Hf3S4Se2 (Cm) | rVV10 | hole mass (harmonic mean over directions) 0.328 m_e | shear modulus (Hill average) 24.30 GPa | Young's modulus (Hill average) 60.03 GPa | Poisson's ratio (Hill average) 0.235
Au3VSe4 (No. 215) | r2SCAN+rVV10 | hole mass (harmonic mean over directions) 0.387 m_e
NaAg3SiSe4 (No. 215) | PBEsol | hole mass (harmonic mean over directions) 0.603 m_e
Li2SiF6 (P-31m) | r²SCAN (remark: doubtful) | hole mass (harmonic mean over directions) 6.600 m_e
Zr2N2O (I4/mmm) | LDA (remark: doubtful) | hole mass (harmonic mean over directions) 0.739 m_e
Hg2SbPO4I2 (No. 6) | LDA | hole mass (harmonic mean over directions) 0.858 m_e
InGaY4N6 (No. 8) | vdW-DF3-opt2 | hole mass (harmonic mean over directions) 0.466 m_e
Ba2LaTaSe6 (No. 148) | r2SCAN+D3(BJ) | hole mass (harmonic mean over directions) 0.363 m_e
Ti2Pt2GeSi (No. 115) | r²SCAN | hole mass (harmonic mean over directions) 0.655 m_e
Li2BaP2 (No. 139) | r²SCAN | hole mass (harmonic mean over directions) 0.501 m_e
BaCa2S3 (P-3m1) | HLE17 | hole mass (harmonic mean over directions) 0.731 m_e
Y2Se3 (No. 12) | EV93 | hole mass (harmonic mean over directions) 0.580 m_e
LiNb3O8 (No. 15) | r2SCAN+D3(BJ) | hole mass (harmonic mean over directions) 1.943 m_e
CsRbTe (No. 216) | r2SCAN+rVV10 (remark: doubtful) | hole mass (harmonic mean over directions) 2.114 m_e
ordered In0.5Ga0.5Se (No. 31) | LDA | hole mass (harmonic mean over directions) 0.353 m_e | shear modulus (Hill average) 25.45 GPa | Young's modulus (Hill average) 63.24 GPa | Poisson's ratio (Hill average) 0.242 | longitudinal speed of sound in a polycrystal 3.457 km/s
RbKAgAs (P21/m) | r²SCAN (remark: doubtful) | hole mass (harmonic mean over directions) 2.726 m_e
ZnC2N2S2 (No. 12) | r2SCAN+rVV10 (remark: doubtful) | hole mass (harmonic mean over directions) 0.994 m_e
Cu2Al2SeS3 (C2) | HLE17 | hole mass (harmonic mean over directions) 1.017 m_e
CdZn5S4Te2 (Cm) | r2SCAN+rVV10 (remark: doubtful) | hole mass (harmonic mean over directions) 0.409 m_e
LiCdPTe4 (No. 82) | PBEsol | hole mass (harmonic mean over directions) 0.486 m_e | shear modulus (Hill average) 5.92 GPa | Young's modulus (Hill average) 15.93 GPa | elastic constant C11 27.39 GPa | elastic constant C12 10.23 GPa
Ag3AlGa2O6 (No. 12) | HSE06 (remark: doubtful) | hole mass (harmonic mean over directions) 1.042 m_e
Cs2SiH6 (No. 225) | LDA | hole mass (harmonic mean over directions) 1.669 m_e | shear modulus (Hill average) 10.39 GPa | Young's modulus (Hill average) 27.12 GPa | elastic constant C11 35.29 GPa | elastic constant C12 17.18 GPa | elastic constant C44 11.38 GPa
Rb3PTe4 (I-43m) | r²SCAN | hole mass (harmonic mean over directions) 1.077 m_e
CsKH2Br4 (No. 97) | r2SCAN+SOC | hole mass (harmonic mean over directions) 1.070 m_e